DFT results

Calculations on SnSi11 (space group C222) (at 6 GPa) with r2SCAN yield a volume of 15.5 Å3/atom.
With r2SCAN, we obtain for MnFCl (space group F4̄3m) (remark: not the ground state) a volume of 16.2 Å3/atom.